DFT results

We ran r2SCAN+rVV10 on a neutral selenium-site vacancy (V_Se) in Bi₄As₂Se₃ (space group P3̄m1) and found that its vacancy-induced change in total magnetic moment is 0.00 μB.

When a neutral selenium-site vacancy (V_Se) in Mg₂HgZnSe₄ (space group I4̄2m) is calculated with HSE06, the vacancy-induced change in total magnetic moment is 0.00 μB.

We ran r2SCAN+rVV10 on a neutral silver-site vacancy (V_Ag) in AgAlTeSe (space group I2₁2₁2₁) and found that its vacancy-induced change in total magnetic moment is 0.00 μB.

We ran r2SCAN on a neutral tellurium-site vacancy (V_Te) in Sc₄AsTe₃ (space group Cmmm) and found that its vacancy-induced change in total magnetic moment is 0.00 μB.

When a neutral nitrogen-site vacancy (V_N) in rock-salt ThN is calculated with r2SCAN, the vacancy-induced change in total magnetic moment is 0.00 μB.

We ran r2SCAN+U on a neutral oxygen-site vacancy (V_O) in Li₂ZnW₂O₈ (space group P1̄) and found that its vacancy-induced change in total magnetic moment is 0.00 μB.

When a neutral oxygen-site vacancy (V_O) in LiAg₃O₂ (space group Ibam) is calculated with r2SCAN, the vacancy-induced change in total magnetic moment is 0.00 μB.

We ran r2SCAN on a neutral cadmium-site vacancy (V_Cd) in BaCd₂P₂ (space group P3̄m1) and found that its vacancy-induced change in total magnetic moment is 0.00 μB.

When a neutral O vacancy in Y2IrO6 (space group P212121) is calculated with r2SCAN, the vacancy-induced change in total magnetic moment is 0.11 μB.

When a neutral nitrogen-site vacancy (V_N) in Zr₈CN₂ (space group C2/m) is calculated with r2SCAN, the vacancy-induced change in total magnetic moment is 0.00 μB.

We ran PBEsol on a neutral oxygen-site vacancy (V_O) in Ba₅Nb₅O₁₇ (space group Immm) and found that its vacancy-induced change in total magnetic moment is 0.00 μB.

When a neutral O vacancy in Ba3SrRu2O9 (space group C2/c) is calculated with r2SCAN, the vacancy-induced change in total magnetic moment is 0.00 μB.

When a neutral Se vacancy in Ag2HgGeTe2Se2 (space group C2) is calculated with r2SCAN+rVV10, the vacancy-induced change in total magnetic moment is 0.00 μB.

We ran r2SCAN on a neutral lanthanum-site vacancy (V_La) in LaAu₃Ge₂ (space group C2/m) and found that its vacancy-induced change in total magnetic moment is 0.00 μB.

When a neutral bismuth-site vacancy (V_Bi) in CsAu₂Bi₂ (space group P2₁/m) is calculated with r2SCAN+rVV10, the vacancy-induced change in total magnetic moment is 0.00 μB.

We ran r2SCAN+rVV10 on a neutral magnesium-site vacancy (V_Mg) in Mg₃Ga₂Se₆ (space group P1) and found that its vacancy-induced change in total magnetic moment is 0.00 μB.

We ran r2SCAN on a neutral oxygen-site vacancy (V_O) in Al₁₁O₁₅N (space group P1) and found that its vacancy-induced change in total magnetic moment is 0.00 μB.

We ran r2SCAN on a neutral O vacancy in Pb2B2O5 (space group P1) and found that its vacancy-induced change in total magnetic moment is 0.00 μB.

When a neutral bismuth-site vacancy (V_Bi) in Bi₆WO₁₂ (space group R3̄) is calculated with r2SCAN, the vacancy-induced change in total magnetic moment is 1 μB.

When a neutral oxygen-site vacancy (V_O) in Sr₄Al₆WO₁₆ (space group I4̄3m) is calculated with r2SCAN, the vacancy-induced change in total magnetic moment is 0.00 μB.

When a neutral oxygen-site vacancy (V_O) in olivine-type LiCoAsO₄ is calculated with r2SCAN+U, the vacancy-induced change in total magnetic moment is 0.00 μB.

We ran r2SCAN on a neutral oxygen-site vacancy (V_O) in ordered Hf₀.₂₅Zr₀.₇₅O₂ (space group I4̄2m) and found that its vacancy-induced change in total magnetic moment is 0.00 μB.

When a neutral zinc-site vacancy (V_Zn) in ZnBe₃Te₄ (space group P4̄3m) is calculated with r2SCAN+rVV10, the vacancy-induced change in total magnetic moment is 0.00 μB.

We ran r2SCAN on a neutral nitrogen-site vacancy (V_N) in HfTa₃N₆ (space group P2₁/m) and found that its vacancy-induced change in total magnetic moment is 0.00 μB.